Calculated properties

Q: What does HSE06 on r2SCAN geometries give for an O atom (bonded to 2 Ga and 1 Zn; 3.91 Å from the defect) at interstitial H (charge +1; as a hydroxyl; nearest metals Zn at 2.5 Å, In at 2.7 Å, Ga at 3.2 Å, Ga at 3.4 Å and Zn at 3.5 Å) in amorphous InGaZnO4 of low density (5.24 g/cm³) (remark: such values missed their lab check; a learned potential made the glass)?
A: The quadrupole coupling C_Q of ¹⁷O is 6.21 MHz.

Q: What does scalar-relativistic r2SCAN give for an isolated system of one neutral bromine atom and one neutral iridium atom (lowest-energy state found, separate α and β spatial orbitals)?
A: The net number of unpaired spins (1.4 Å apart) is 2, the net number of unpaired spins (1.5 Å apart) is 2, the net number of unpaired spins (1.6 Å apart) is 2, the net number of unpaired spins (1.8 Å apart) is 2, the net number of unpaired spins (2 Å apart) is 2 and the net number of unpaired spins (2.2 Å apart) is 2.

Task: estimate the r2SCAN result for the Σ89 (994)[1-10] symmetric tilt grain boundary in bcc Ta (remark: may depend on the cell's size).
Answer: radius of the largest interstitial hole, to the nearest nucleus 2.24 Å

Task: estimate the ωB97M-V/SMD//B3LYP-D4 result for the wet-etch step in which aqueous OH⁻ breaks the Si-N bond of the SiCN cluster model Si(NH₂)₃-N(CH₃)₂ (1 M etchant, 3 more waters treated explicitly, associative channel) (remark: this method missed its lab check).
Answer: Gibbs energy of the reactant complex relative to the separated reactants (25 °C) 34.8 kJ/mol, Gibbs energy of the first transition state relative to the separated reactants (Si-O forms and H transfer, 25 °C) 67.1 kJ/mol, Gibbs energy of the first intermediate relative to the separated reactants (adduct, 25 °C) 48.3 kJ/mol, Gibbs energy of the second intermediate relative to the separated reactants (adduct, 25 °C) 13.7 kJ/mol, Gibbs energy of the third transition state relative to the separated reactants (Si-N breaks, 25 °C) 17.2 kJ/mol and Gibbs energy of the product complex relative to the separated reactants (25 °C) -41.9 kJ/mol

Q: What does r2SCAN+rVV10 give for fluorinated α-Al₂O₃(0001) [15.3 bridging F nm⁻², 0.7 O nm⁻² → 2 F each] (periodic surface cell, 1.37 nm² in area) (remark: a rebuilt layer, which a real surface needn't reach)?
A: The mean Bader charge (added F bonded to 3 Al, with at least one of those over 0.6 Å above it) is -0.93 e and the mean F-Al bond length (added F bonded to 3 Al, with at least one of those over 0.6 Å above it) is 1.961 Å.

Task: estimate the r2SCAN+rVV10 result for OH/r-SnO₂(110) (clean) (intact molecule, surface coverage 0.78 nm^-2).
Answer: net Bader charge on the adsorbate -0.38 e, vacuum level shift on adsorption -0.18 eV and magnitude of the adsorbate's Hirshfeld spin moment 0.38 μB

Q: What does ωB97M-V//PBE0-D3(BJ) give for the gas-phase reaction Bi(tBu)Cl2 → BiCl2 + tBu (remark: not checked against measurements)?
A: The bond dissociation enthalpy at 298 K is 185.7 kJ/mol, the Gibbs energy of reaction at 298 K and 1 bar is 127 kJ/mol, the Gibbs energy of reaction at 500 K and 1 bar is 87 kJ/mol and the Gibbs energy of reaction at 700 K and 1 bar is 47 kJ/mol.

Task: estimate the r2SCAN + a Boltzmann size-effect model result for LiPt (P-6m2, no. 187) (single-crystalline, (11-20) top surface, in-plane current with I ⟂ [0001], specularity parameter p = 0 at all surfaces) (remark: not checked against measurements; its bulk resistivity comes from a calculation that missed its lab check).
Answer: thin-film resistivity at 295 K (5 nm thick) 12.8 μΩ cm, thin-film resistivity at 295 K (10 nm thick) 8.05 μΩ cm and thin-film resistivity at 295 K (20 nm thick) 5.56 μΩ cm

Q: What does harmonic transition-state theory on RPBE//rev-vdW-DF2 give for the reaction Ru(CH2CHCH2)2(cod)* → Ru(CH2CHCH2)(CH2CHCH)(cod)* + H* on Ru(0001) (cod: 1,5-cyclooctadiene) (remark: it probably has a faster way to split; the reactant is unbound in this method, so this means little)?
A: The log10 of the forward rate constant in s⁻¹ (200 °C) is 11.5, the log10 of the forward rate constant in s⁻¹ (300 °C) is 11.7 and the log10 of the forward rate constant in s⁻¹ (400 °C) is 11.9.

Q: What does r2SCAN give for a Zn atom (bonded to 5 O; to 4 O without the defect; 3.05 Å from the defect) at an O vacancy (charge +2; the missing O was bonded to 3 In; nearest metals In at 2.1 Å, In at 2.3 Å, In at 2.9 Å, Zn at 2.9 Å and Zn at 3.1 Å) in amorphous InZnO_x (In/Zn = 1/5) (remark: such values missed their lab check; a learned potential made the glass; includes a lasting rearrangement of the glass)?
A: The quadrupole coupling C_Q of ⁶⁷Zn is -23.0 MHz and the field-gradient asymmetry η is 0.88.

Task: estimate the rev-vdW-DF2 result for CH₃C adsorbed on Ni(111) (slab area 0.85 × 10⁻¹⁴ cm² per cell) (remark: not checked against measurements; a forced packing, past saturation).
Answer: mean formation energy per adsorbate (11.8 per nm², against CH4(g) and H2(g)) 2.27 eV and mean formation energy per adsorbate (13.0 per nm², against CH4(g) and H2(g)) 2.83 eV

Q: What does rev-vdW-DF2//r2SCAN+rVV10 give for the reaction O-H* + HfCl4 → O-HfCl3* + HCl at a full inhibitor layer of bis(dimethylamino)dimethylsilane (bound by SiMe2(NMe2)2 + H* → SiC4H12N* + C2H7N; 2.0 per nm²) on a-TiO₂ with a surface OH coverage of 4.1 per nm² (1.46 nm² of surface per supercell) (remark: not checked against measurements; from a constrained structure, not a true saddle; one patch of a glass that a learned potential made; the products lie above the transition state)?
A: The transition-state energy (relative to the separated reactants) is -0.44 eV and the shift of the transition-state energy by the inhibitor (inhibited less uninhibited surface, each at its best site) is 0.74 eV.

Task: estimate the harmonic transition-state theory on RPBE//rev-vdW-DF2 result for H loss from adsorbed MoO₂(NH₂)Cl₂ to give MoO₂(NH)Cl₂* and H* on β-Mo₂N(001) with Mo/N termination.
Answer: log10 of the forward rate constant in s⁻¹ (200 °C) -2.4, log10 of the forward rate constant in s⁻¹ (300 °C) 0.4, log10 of the forward rate constant in s⁻¹ (400 °C) 2.4 and log10 of the backward rate constant in s⁻¹ (300 °C, per site at unit coverages) 2.8

Q: What does r2SCAN give for an In atom (bonded to 5 O; 3.39 Å from the defect) at interstitial H (charge +1; as a hydroxyl; nearest metals Zn at 2.4 Å, In at 2.6 Å, Ga at 2.6 Å, In at 2.8 Å and In at 3.1 Å) in amorphous mixed oxide of indium, gallium and zinc in the atomic proportions 5:1:3 (remark: such values missed their lab check, which had only other elements; a learned potential made the glass; the sign means little, as η is near 1)?
A: The quadrupole coupling C_Q of ¹¹⁵In is -165 MHz and the field-gradient asymmetry η is 0.91.

Q: What does r2SCAN+rVV10 give for substitutional defect As_Te in an unsupported 2H-MoTe₂ sheet one monolayer thick (remark: not checked against measurements)?
A: The formation energy when neutral (from solid As and solid Te) is 0.92 eV.

Task: estimate the TASK on r2SCAN+rVV10 geometries result for a shorted capacitor of tetragonal (P4mm) PbTiO3 (001) between Rh-ended RhAl(001) electrodes (16 cation planes thick, ending in TiO2 below and PbO above, CsCl-type RhAl strained to fit the film, abrupt single-domain model, polarized away from the top interface) (remark: not checked against measurements; the electrode is strained by up to 7.8%; carriers spilled into the film in r2SCAN+rVV10, so barriers and fields reflect a pinned band edge, not the interface).
Answer: out-of-plane electric field in the film (negative if it opposes the polarization) -4.4 MV/cm

Q: What does PBEsol on HSE06 geometries give for Zr-site Mg in monoclinic zirconia (P2₁/c, no. 14) (charge -1, spin 1/2, about C1 symmetry, nucleus: O with 3 Zr at 2.05 to 2.20 Å, 2.71 Å from the atom with the most spin) (remark: this charge is never the stable one)?
A: The isotropic ¹⁷O hyperfine coupling a is -7.55 MHz, the axial ¹⁷O hyperfine coupling b (A∥ = a + 2b) is -12.5 MHz and the net spin on the atom (in its Voronoi cell) is 0.080 electrons.

Task: estimate the G0W0 from r2SCAN + r2SCAN relaxation energies result for Ga-site Mo in CuAu-ordered GaAlAs₂ (P-4m2, no. 115) (ordered alloy) (remark: less sure for a partly filled d or f shell; not converged with the cell's size; not checked against measurements).
Answer: transition level above valence band (0/-1) 1.74 eV

Q: What does PBE0-D3(BJ)//ωB97X-D3(BJ) give for the splitting of a free MoO₂Cl molecule into neutral MoO₂ and Cl fragments (remark: not checked against measurements)?
A: The bond dissociation energy at 0 K is 4.52 eV.

Q: What does HSE06-D3//r2SCAN+rVV10 give for EtSH adsorbed on amorphous HfO2 with 6.7 F per nm² (coverage 0.84 per nm², intact) (remark: not checked against measurements; one small patch, and a learned potential made the glass; the surface is metastable, as it has a lower form)?
A: The adsorption energy (negative if bound) is -1.21 eV.

Task: estimate the r2SCAN+rVV10 result for a free-standing (11-20) film of 10 cation layers cut from wurtzite (P63mc) GaN (bare) (remark: not checked against measurements).
Answer: polar displacement in the film's middle as a share of the bulk's (along the bulk's direction) 100 %, polar displacement of the cations relative to the anions in the film's middle (in-plane magnitude) 0.639 Å and polar displacement of the cations relative to the anions in the film's middle (out-of-plane magnitude) 0.000 Å

Q: What does B2GP-PLYP-D3(BJ)//ωB97X-D3(BJ) give for dissociative electron ionisation of an isolated LuBr molecule into Lu⁺, neutral Br and 2 outgoing electrons (remark: not checked against measurements; includes a large, rough spin-orbit shift)?
A: The thermochemical threshold energy at 0 K is 10.21 eV.

Task: estimate the ωB97M-V/SMD//B3LYP-D4 result for the aqueous cleavage of the Si-C bond of Si(OH)3-CH(SiH3)2 (a cluster model of SiC or SiCO) by water (3 further explicit waters, in pure water, associative path) (remark: this method missed its lab check).
Answer: electronic energy of the reactant complex relative to the separated reactants -44.1 kJ/mol, electronic energy of the first transition state relative to the separated reactants (Si-O forms and 2 H transfers) 48.3 kJ/mol, electronic energy of the intermediate relative to the separated reactants (adduct) 38.8 kJ/mol, electronic energy of the second transition state relative to the separated reactants (Si-C breaks and 3 H transfers) 104.1 kJ/mol and electronic energy of the product complex relative to the separated reactants -114.9 kJ/mol

Task: estimate the HSE06 (relaxed in HSE06) + transition-state theory with r2SCAN prefactors result for vacant O site in amorphous In–Ga–Zn oxide (In:Ga:Zn = 4:1:1) (model 3 (174 atoms/cell)) (remark: a learned potential made the glass; not checked against measurements).
Answer: log10 of the defect's diffusivity in cm²/s (at 100 °C, Fermi level at the conduction band minimum, with trapping at charge 0) -16.1, log10 of the defect's diffusivity in cm²/s (at 200 °C, Fermi level at the conduction band minimum, with trapping at charge 0) -13.1, log10 of the defect's diffusivity in cm²/s (at 300 °C, Fermi level at the conduction band minimum, with trapping at charge 0) -11.3 and log10 of the defect's diffusivity in cm²/s (at 400 °C, Fermi level at the conduction band minimum, with trapping at charge 0) -9.9

Q: What does r2SCAN with HSE06 band edges give for La on C's site in 3C-SiC (F-43m) (in the growth that favours it most, with chemical potentials relative to the elements of -1.03 eV for La and -0.01 eV for C) (remark: not converged with the cell's size; not checked against measurements)?
A: The formation energy with Fermi level at valence band top (charge +1) is 10.93 eV and the formation energy with Fermi level at valence band top (charge 0) is 12.83 eV.

Task: estimate the RPBE//rev-vdW-DF2 result for CH2CHCH adsorbed on Si-terminated MnP-type RhSi(011) (axes b < a < c) (remark: the same calculation in rev-vdW-DF2 missed its lab check).
Answer: formation energy (against CH4(g) and H2(g)) 3.51 eV

Q: What does r2SCAN+rVV10 with HSE06 band edges give for N on S's site in wurtzite CdS (P63mc) (remark: a charge may not be stable; this method missed its lab check)?
A: The transition level above valence band (+3/+2) is 0.06 eV and the transition level below conduction band (+3/+2) is 2.17 eV.

Task: estimate the rev-vdW-DF2 result for CH₂C(CH₂)OH* → CH₂C(CH₂)O* + H* on Cu(111) (remark: this method missed its lab check).
Answer: activation barrier from the adsorbed reactant 0.88 eV

Q: What does r2SCAN give for an O atom (bonded to 1 In and 2 Ga; 3.63 Å from the defect) at interstitial H (charge -1; as a hydroxyl; nearest metals In at 2.7 Å, In at 2.7 Å, Ga at 2.9 Å, In at 3.0 Å and In at 3.0 Å) in amorphous InGaO_x (In/Ga = 1/1) (remark: not checked against measurements; a learned potential made the glass; metals trap two of the electrons, and in HSE06 such forms are almost never as stable as charge +1; without the cell's charged background, about 0.2 eV higher per unit of positive charge; with the core hole its sign may differ)?
A: The initial-state O 1s binding-energy shift (relative to its element's mean in the defect-free film) is 0.06 eV and the initial-state O 1s binding-energy shift (relative to the same atom without the defect) is 0.12 eV.

Task: estimate the ωB97M-V/C-PCM//B3LYP-D4 result for the aqueous cleavage of the Si-O bond of SiF-O at a corner of the cage Si4O6, whose other corners bear H (a cluster model of SiO2) by F⁻ (1 M etchant, 3 more waters treated explicitly, associative channel) (remark: this method missed its lab check).
Answer: Gibbs energy of the reactant complex relative to the separated reactants (25 °C) 46.3 kJ/mol, Gibbs energy of the intermediate relative to the separated reactants (adduct, 25 °C) -18.5 kJ/mol, Gibbs energy of the second transition state relative to the separated reactants (Si-O breaks, 25 °C) -3.9 kJ/mol and Gibbs energy of the product complex relative to the separated reactants (25 °C) -82.6 kJ/mol

Q: What does B2GP-PLYP-D3(BJ)//ωB97X-D3(BJ) give for the gas-phase ion-pair formation e⁻ + Sn(allyl)Cl3 → Sn(allyl)Cl2⁺ (rearranged) + Cl⁻ + e⁻ (remark: not checked against measurements)?
A: The thermochemical threshold energy at 0 K is 7.15 eV.

Task: estimate the RPBE//rev-vdW-DF2 result for decomposition of adsorbed CH₃C(C)C to adsorbed CH₃CC and adsorbed atomic carbon on the Ir(111) surface (remark: not checked against measurements).
Answer: reaction energy (each species adsorbed separately) 0.11 eV